Compound; Symmetry; Theory; Electron effective mass m* [m0]
CsNpSeS; P-3m1; r2SCAN+rVV10; 0.34
UFeH6; C2/m, No. 12; r²SCAN; 4.30
Na2TlAlO4; I-4, No. 82; r²SCAN; 0.45
K3Ag(SO4)2; P-3m1, No. 164; r²SCAN; 0.64